Task: estimate the r2SCAN result for tetragonal InCu2Er2 (space group P4/mbm) (remark: 4f moments left out).
Answer: net magnetic moment μ 0.00 μB per atom